Calculated properties

Compound & Symmetry & Case & Functional & Remark & Result \\
\hline
amorphous 4:1:1 indium-gallium-zinc oxide & - & Ga atom (neighbours O at 1.87, 1.88, 1.90 and 1.98 Å; nearest metal Zn at 3.05 Å), defect-free, melt-quenched sample 1 & LAK ΔSCF on r²SCAN geometries & not checked against measurements; a learned potential made the glass & Ga 2p core-level binding energy shift relative to the Ga average in the defect-free film 0.36 eV \\
a-InGaZnO$_{4}$ cooled at a rate of 270 × 10¹² K/s & - & Ga atom (neighbours O at 1.87, 1.87 and 1.91 Å; H at 1.51 Å; nearest metal In at 2.96 Å; 1.51 Å from the defect) at an O vacancy holding one H (charge -1; as H on metal; the missing O was bonded to 2 In and 1 Ga; nearest metals Zn at 1.7 Å, In at 2.0 Å, In at 2.5 Å, Zn at 3.0 Å and Ga at 3.5 Å) & LAK ΔSCF on r²SCAN geometries & not checked against measurements; a learned potential made the glass; it may ionize in a larger cell; metals trap two of the electrons, and in HSE06 such forms are almost never as stable as charge +1; without the cell's charged background, about 0.2 eV higher per unit of positive charge & Ga 2p core-level binding energy shift relative to the Ga average in the defect-free film -0.20 eV \\
amorphous Al2O3 on amorphous In3GaZn2O8 & - & Ga atom (bonded to 4 O at 1.84 to 1.91 Å; 3.1 Å into the amorphous In3GaZn2O8 from the interface) in a stack & PBEsol ΔSCF on HSE06 geometries & atoms' shifts narrowly missed their lab check; one small model of the interface & Ga 2p XPS peak shift towards higher binding energy from the average position inside the amorphous In$_{3}$GaZn$_{2}$O$_{8}$ -0.43 eV; Ga 2p XPS shift (initial-state part, referenced to the average peak position inside the amorphous In$_{3}$GaZn$_{2}$O$_{8}$ film) -0.46 eV; screening contribution to the Ga 2p binding energy shift relative to the average in the amorphous In$_{3}$GaZn$_{2}$O$_{8}$ interior 0.03 eV \\
amorphous In-Ga-Zn oxide (In:Ga:Zn = 1:2:1) & - & Ga atom (with a share of the trapped electrons; neighbours O at 1.83, 1.92 and 2.01 Å; nearest metal Ga at 2.55 Å; 2.94 Å from the defect) at interstitial H (charge -1; as a hydroxyl; nearest metals Ga at 2.5 Å, Ga at 2.6 Å, Ga at 2.9 Å, Ga at 3.0 Å and Zn at 3.2 Å) & HSE06 ΔSCF on r²SCAN geometries & not checked against measurements; a learned potential made the glass; metals trap two of the electrons, and in HSE06 such forms are almost never as stable as charge +1; without the cell's charged background, about 0.2 eV higher per unit of positive charge & Ga 2p core-level binding energy shift relative to the Ga average in the defect-free film -0.50 eV \\
amorphous 1:3:2 indium-gallium-zinc oxide & - & Ga atom (neighbours O at 1.83, 1.89 and 1.92 Å; H at 1.60 Å; nearest metal Zn at 2.81 Å; 1.6 Å from the defect) at an O vacancy holding two H (charge 0; as two H on metals; the missing O was bonded to 1 Ga and 3 Zn; nearest metals Ga at 1.8 Å, Zn at 2.0 Å, Zn at 2.2 Å, Zn at 2.2 Å and Ga at 3.0 Å) & LAK ΔSCF on r²SCAN geometries & not checked against measurements; a learned potential made the glass & Ga 2p core-level binding energy shift relative to the Ga average in the defect-free film 0.29 eV \\
amorphous indium gallium oxide with an atomic In:Ga ratio of 3:1 & - & Ga atom (with a share of the trapped electrons; neighbours O at 1.85, 1.93 and 1.94 Å; nearest metal In at 2.71 Å; 1.51 Å from the defect) at an O vacancy (charge 0; the missing O was bonded to 1 In and 2 Ga; nearest metals Ga at 1.5 Å, In at 1.9 Å, Ga at 2.4 Å, Ga at 2.7 Å and Ga at 3.5 Å) & LAK ΔSCF on r²SCAN geometries & not checked against measurements; a learned potential made the glass & Ga 2p core-level binding energy shift relative to the Ga average in the defect-free film -0.67 eV \\
a-HfO$_{2}$/a-InGaZnO$_{4}$ stack & - & Ga atom (bonded to 4 O at 1.82 to 1.88 Å; 2.7 Å from the defect's centre; 5.8 Å into the amorphous InGaZnO4 from the interface) at an O vacancy (charge +2; 6.5 Å into the amorphous InGaZnO4 from the interface) in a stack & PBEsol ΔSCF on HSE06 geometries & atoms' shifts narrowly missed their lab check; one small model of the interface & Ga 2p BE shift (reference: mean peak position inside the amorphous InGaZnO$_{4}$, defect absent) 0.68 eV; gallium 2p chemical shift excluding final-state screening, referred to the average photoemission line inside the amorphous InGaZnO$_{4}$ film without the defect 0.65 eV; final-state contribution to the Ga 2p core-level shift relative to the mean line inside defect-free amorphous InGaZnO$_{4}$ 0.03 eV \\
Si3N4 on the polar faces of Al0.25Ga0.75N & - & Ga atom (bonded to 4 N at 1.93 to 1.96 Å; 0.8 Å into the Al0.25Ga0.75N from the interface at the metal face (0001) of Al0.25Ga0.75N) in a stack & r²SCAN ΔSCF on HSE06 geometries & atoms' shifts narrowly missed their lab check; one small model of the interface & core-level shift (CLS) of Ga 2p from its mean binding energy at interior sites of the Al$_{0.25}$Ga$_{0.75}$N 0.11 eV \\
Si$_{3}$N$_{4}$ on (1$\bar{1}$00)-oriented GaN & - & Ga atom (bonded to 1 H at 1.54 Å and 3 N at 1.97 to 2.00 Å; 0.7 Å into the GaN from the interface) in a stack & r²SCAN ΔSCF on HSE06 geometries & atoms' shifts narrowly missed their lab check; one small model of the interface & core-level shift (CLS) of Ga 2p from its mean binding energy at interior sites of the GaN -0.21 eV \\
amorphous indium gallium oxide with an atomic In:Ga ratio of 1:1 & - & Ga atom (neighbours O at 1.90, 1.96, 1.99 and 2.17 Å; H at 1.67 Å; nearest metal Ga at 3.05 Å; 1.67 Å from the defect) at an O vacancy holding one H (charge +1; as H on metal; the missing O was bonded to 1 In and 2 Ga; nearest metals Ga at 1.8 Å, Ga at 2.2 Å, In at 2.5 Å, Ga at 2.8 Å and In at 3.6 Å) & HSE06 ΔSCF on r²SCAN geometries & not checked against measurements; a learned potential made the glass; without the cell's charged background, about 0.2 eV higher per unit of positive charge & Ga 2p core-level binding energy shift relative to the Ga average in the defect-free film 0.02 eV \\
amorphous 2:3:1 indium-gallium-zinc oxide & - & Ga atom (neighbours O at 1.84, 1.86, 1.89 and 1.95 Å; nearest metal Zn at 2.83 Å), defect-free, melt-quenched sample 2 & r²SCAN ΔSCF & not checked against measurements; a learned potential made the glass & Ga 2p core-level binding energy shift relative to the Ga average in the defect-free film 0.50 eV \\
amorphous Ga-Zn oxide (Ga:Zn = 1:2) & - & Ga atom (with a share of the trapped electrons; neighbours O at 1.83, 1.90 and 1.91 Å; nearest metal Ga at 2.46 Å; 1.74 Å from the defect) at an O vacancy holding one H (charge -1; as H on metal; the missing O was bonded to 2 Ga and 1 Zn; nearest metals Ga at 1.6 Å, Ga at 1.7 Å, Zn at 2.1 Å, Zn at 2.6 Å and Zn at 3.5 Å) & LAK ΔSCF on r²SCAN geometries & not checked against measurements; a learned potential made the glass; metals trap two of the electrons, and in HSE06 such forms are almost never as stable as charge +1; without the cell's charged background, about 0.2 eV higher per unit of positive charge & Ga 2p core-level binding energy shift relative to the Ga average in the defect-free film -0.64 eV \\
beta-gallia & #12 & W dopant on a Ga site, charge +3, on the Ga site with 6 O at 1.94 to 2.07 Å, atom: Ga with 6 O at 1.89 to 2.24 Å, 3.2 Å from the defect & HSE06 ΔSCF on r²SCAN geometries & such values missed their lab check, which had only other elements & ΔE$_{B}$(Ga 2p) relative to the same site in the perfect lattice 1.43 eV; Ga 2p core-level binding energy shift relative to the average over Ga sites in the perfect crystal 1.39 eV \\
a-HfO$_{2}$/a-InGa$_{3}$Zn$_{2}$O$_{8}$ stack & - & Ga atom (bonded to 3 O at 1.75 to 1.83 Å and 1 F at 1.92 Å; bonded to the added F; 1.1 Å into the amorphous InGa3Zn2O8 from the interface) at an O vacancy with added F (charge +1; 0.8 Å into the amorphous InGa3Zn2O8 from the interface) in a stack & PBEsol ΔSCF on HSE06 geometries & atoms' shifts narrowly missed their lab check; one small model of the interface; includes a wider rearrangement of the stack & Ga 2p BE shift (reference: mean peak position inside the amorphous InGa$_{3}$Zn$_{2}$O$_{8}$, defect absent) 0.10 eV; gallium 2p chemical shift excluding final-state screening, referred to the average photoemission line inside the amorphous InGa$_{3}$Zn$_{2}$O$_{8}$ film without the defect 0.05 eV; final-state contribution to the Ga 2p core-level shift relative to the mean line inside defect-free amorphous InGa$_{3}$Zn$_{2}$O$_{8}$ 0.05 eV \\
amorphous Ga-Zn oxide (Ga:Zn = 5:1) & - & Ga atom (with a share of the trapped electrons; neighbours O at 1.91, 1.96 and 1.99 Å; nearest metal Ga at 2.80 Å; 1.75 Å from the defect) at an O vacancy (charge 0; the missing O was bonded to 2 Ga and 2 Zn; nearest metals Ga at 1.5 Å, Ga at 1.7 Å, Zn at 2.5 Å, Zn at 2.6 Å and Ga at 3.3 Å) & LAK ΔSCF on r²SCAN geometries & not checked against measurements; a learned potential made the glass & Ga 2p core-level binding energy shift relative to the Ga average in the defect-free film 0.10 eV \\
amorphous 1:4:1 indium-gallium-zinc oxide & - & Ga atom (with a share of the trapped electrons; neighbours O at 1.91, 1.98, 2.00 and 2.13 Å; nearest metal Ga at 2.67 Å; 1.66 Å from the defect) at an O vacancy (charge 0; the missing O was bonded to 1 In and 2 Ga; nearest metals Ga at 1.3 Å, Ga at 1.7 Å, In at 2.5 Å, Ga at 3.1 Å and Ga at 3.4 Å) & r²SCAN ΔSCF & not checked against measurements; a learned potential made the glass & Ga 2p core-level binding energy shift relative to the Ga average in the defect-free film -0.24 eV \\
amorphous 1:3:6 indium-gallium-zinc oxide & - & Ga atom (neighbours O at 1.78, 1.90, 1.93 and 1.97 Å; nearest metal Ga at 2.84 Å; 2.37 Å from the defect) at an O vacancy (charge +2; the missing O was bonded to 1 Ga and 2 Zn; nearest metals Zn at 1.9 Å, Ga at 2.4 Å, Zn at 2.5 Å, Ga at 2.8 Å and Zn at 3.6 Å) & r²SCAN ΔSCF & not checked against measurements; a learned potential made the glass; without the cell's charged background, about 0.2 eV higher per unit of positive charge & Ga 2p core-level binding energy shift relative to the Ga average in the defect-free film 0.57 eV \\
amorphous 1:1:4 indium-gallium-zinc oxide & - & Ga atom (neighbours O at 1.83, 1.86, 1.87 and 1.90 Å; nearest metal In at 3.08 Å; 2.41 Å from the defect) at interstitial H (charge +1; as a hydroxyl; nearest metals Ga at 2.4 Å, Zn at 2.6 Å, In at 2.6 Å, Ga at 3.1 Å and Ga at 3.5 Å) & r²SCAN ΔSCF & not checked against measurements; a learned potential made the glass; without the cell's charged background, about 0.2 eV higher per unit of positive charge & Ga 2p core-level binding energy shift relative to the Ga average in the defect-free film 0.59 eV \\
amorphous 2:2:1 indium-gallium-zinc oxide & - & Ga atom (neighbours O at 1.80, 1.81, 1.93 and 1.99 Å; nearest metal Zn at 2.96 Å; 2.63 Å from the defect) at interstitial H (charge +1; as a hydroxyl; nearest metals In at 2.6 Å, Ga at 2.6 Å, In at 2.7 Å, Ga at 2.7 Å and Ga at 3.0 Å) & r²SCAN ΔSCF & not checked against measurements; a learned potential made the glass; without the cell's charged background, about 0.2 eV higher per unit of positive charge & Ga 2p core-level binding energy shift relative to the Ga average in the defect-free film 0.94 eV \\
zinc-blende GaAs & F-43m & As on Ga's site, charge 0, atom: Ga with 4 As at 2.45 Å, 4.0 Å from the defect & PBEsol ΔSCF on r²SCAN geometries & such values missed their lab check, which had only other elements; one k-point can split like atoms by about 0.3 eV & Ga 2p BE shift vs. pristine crystal 0.04 eV \\
hexagonal gallium(III) nitride & - & O–vacancy complex (O$_\text{N}$–Vac$_\text{N}$), charge 0, atom: Ga with 2 N at 2.00 Å, 1 O at 2.20 Å and 1 Ga at 2.65 Å, 1.7 Å from the defect & r²SCAN ΔSCF & such values missed their lab check, which had only other elements & Ga 2p BE shift vs. pristine crystal -0.12 eV; initial-state term of ΔE$_{B}$(Ga 2p) (defective minus perfect crystal) 0.32 eV; final-state term of the Ga 2p CLS (referenced to the defect-free bulk) -0.44 eV \\
amorphous 1:1:2 indium-gallium-zinc oxide & - & Ga atom (neighbours O at 1.81, 1.84 and 1.85 Å; H at 1.66 Å; nearest metal Zn at 2.98 Å; 1.66 Å from the defect) at an O vacancy holding one H (charge +1; as H on metal; the missing O was bonded to 1 Ga and 2 Zn; nearest metals Ga at 1.8 Å, Zn at 2.0 Å, Zn at 2.5 Å, Zn at 3.5 Å and Zn at 3.7 Å) & r²SCAN ΔSCF & not checked against measurements; a learned potential made the glass; without the cell's charged background, about 0.2 eV higher per unit of positive charge & Ga 2p core-level binding energy shift relative to the Ga average in the defect-free film 0.43 eV \\
a-HfO$_{2}$/a-InGaZn$_{4}$O$_{7}$ stack & - & Ga atom (bonded to 4 O at 1.83 to 1.89 Å; 0.5 Å into the amorphous InGaZn4O7 from the interface) in a stack & PBEsol ΔSCF on HSE06 geometries & atoms' shifts narrowly missed their lab check; one small model of the interface & Ga 2p XPS peak shift towards higher binding energy from the average position inside the amorphous InGaZn$_{4}$O$_{7}$ -0.18 eV; Ga 2p XPS shift (initial-state part, referenced to the average peak position inside the amorphous InGaZn$_{4}$O$_{7}$ film) -0.17 eV; screening contribution to the Ga 2p binding energy shift relative to the average in the amorphous InGaZn$_{4}$O$_{7}$ interior -0.01 eV \\
amorphous 3:1:2 indium-gallium-zinc oxide & - & metal atom (of those within 4 Å) whose 1s level changes most at interstitial H (charge +1) & LAK ΔSCF on r²SCAN geometries & not checked against measurements; a learned potential made the glass; without the cell's charged background, about 0.2 eV higher per unit of positive charge; some sites aren't minima in HSE06; some sites include a lasting rearrangement of the glass & average Ga 2p binding energy shift for 6 sites occupied by Ga, with respect to the Ga average in the defect-free film 0.02 eV; lowest shift in Ga 2p core-electron binding energy (ΔCEBE) among 6 gallium sites, measured from the gallium mean in the defect-free film -0.50 eV; Ga 2p chemical shift with respect to the average Ga 2p binding energy in the defect-free film, highest of 6 sites where that atom is gallium 0.61 eV; average In 3d binding energy shift for 10 sites occupied by In, with respect to the In average in the defect-free film 0.10 eV; lowest shift in In 3d core-electron binding energy (ΔCEBE) among 10 indium sites, measured from the indium mean in the defect-free film -0.36 eV; In 3d chemical shift with respect to the average In 3d binding energy in the defect-free film, highest of 10 sites where that atom is indium 0.40 eV \\